Computed values

Ag8In3 in C2/m, (110) face, 3.7 Å thick layer; HISS (remark: doubtful: it includes the strain energy of another functional's geometry); γ_surf: 0.9 J/m^2
Rh5NiIn6 in P2/m, (001) face, 6.8 Å thick layer; PET-OMat-S (machine-learned potential); γ_surf: 1.0 J/m^2
LuZn2 in Imma, (110) face, 7.3 Å thick layer; PET-OMAD-S (machine-learned potential); γ_surf: 1.4 J/m^2
NbRuP in Pnma, (001) face, 7.1 Å thick layer; HSE06 hybrid DFT (remark: doubtful: it includes the strain energy of another functional's geometry); γ_surf: 3.0 J/m^2
Nb4GeSe8 in F-43m, (001) face, 10.4 Å thick layer; r2SCAN meta-GGA; γ_surf: 0.3 J/m^2
TiIrGe in P-6m2, (11-20) face, 10.6 Å thick layer; optB88-vdW (remark: doubtful: it includes the strain energy of another functional's geometry); γ_surf: 2.1 J/m^2
Ba3SrCa2 in P4/mmm, (110) face, 9.9 Å thick layer; PET-OMat-S (machine-learned potential); γ_surf: 0.2 J/m^2
VGe2 in P6_222, (11-20) face, 6.3 Å thick layer; r2SCAN+D3(BJ)-ATM; γ_surf: 1.6 J/m^2
ZrNbSb in I4/mmm, (001) face, 14.9 Å thick layer; DFT (PBEsol); γ_surf: 1.1 J/m^2
BeZnSn2As4 in I-42m, (100) face, 11.5 Å thick layer; DFT (PBEsol); γ_surf: 0.9 J/m^2
Pd2SeS3 in P2_1, (100) face, 17.3 Å thick layer; r2SCAN+rVV10 (remark: doubtful: it includes the strain energy of another functional's geometry); γ_surf: 0.8 J/m^2
Ni3InBi in P-6m2, (11-20) surface, 4.3 Å film; PET-OMat-S (machine-learned potential); γ_surf: 0.7 J/m^2
CeRu2P2 in I4/mmm, (100) face, 6.0 Å thick layer; r2SCAN+SOC (remark: doubtful: it includes the strain energy of another functional's geometry); γ_surf: 1.8 J/m^2
MgCd4Se5 in Cm, (010) face, 4.3 Å thick layer; HSE12s (remark: doubtful: it includes the strain energy of another functional's geometry); γ_surf: 0.3 J/m^2
TaNbN in P2_1/m, (010) face, 4.6 Å thick layer; r2SCAN meta-GGA; γ_surf: 2.7 J/m^2
ScNbO4 in C2/c, (010) face, 10.5 Å thick layer; MACE-MPA-0 (machine-learned potential) (remark: doubtful: the cells may differ in a second way, such as a distortion that only some of them made, so their differences needn't come from the stated change); γ_surf: 0.8 J/m^2
Mg2Zn3Se5 in I-4m2, (100) surface, 4.1 Å film; HSE06 hybrid DFT; γ_surf: 0.3 J/m^2
Ag2SiSe3 in Cmc2_1, (010) face, 10.8 Å thick layer; HSE06 hybrid DFT; γ_surf: 0.2 J/m^2
Ti2Ru3Ga in P-3m1, (10-10) face, 7.4 Å thick layer; r2SCAN+SOC (remark: doubtful: it includes the strain energy of another functional's geometry); γ_surf: 2.8 J/m^2
RbK2H2F in I4/mmm, (110) face, 5.6 Å thick layer; DFT (PBEsol); γ_surf: 0.1 J/m^2
InSb3Se6 in P2_1/m, (010) face, 8.2 Å thick layer; r2SCAN meta-GGA (remark: doubtful: it includes the strain energy of another functional's geometry); γ_surf: 0.2 J/m^2
Rb4KF5 in I4/m, (100) face, 8.8 Å thick layer; r2SCAN meta-GGA; γ_surf: 0.3 J/m^2
Y8Al in I4/mmm, (101) face, 8.7 Å thick layer; HSE06 hybrid DFT (remark: doubtful: it includes the strain energy of another functional's geometry); γ_surf: 1.0 J/m^2
Sr2SnS3 in C2/c, (110) face, 10.8 Å thick layer; PET-MAD-S 1.6 (machine-learned potential); γ_surf: 0.6 J/m^2